2H-LiTaSe2, temperature: 300 by hybrid DFT (HSE06) => lattice thermal conductivity along the c axis at 300 K (BTE, HSE06) 2.44 W m⁻¹ K⁻¹
Ba3Sc2S6 (#167), temperature: 300 by hybrid DFT (HSE06) => lattice thermal conductivity along the c axis at 300 K (BTE, HSE06) 3.10 W m⁻¹ K⁻¹